PET-OMat-S (machine-learned potential) predicts that a sheet of Sn₄Zr₃HfTe₁₆ has an alloy formation energy referenced to the corresponding ZrSnTe₄ and HfSnTe₄ sheets of -0.104 meV/atom.